First-principles data

## Ti4InAlN2 in P-6m2, no. 187
DFT (r2SCAN) results
g(E_F): 0.48 per eV per atom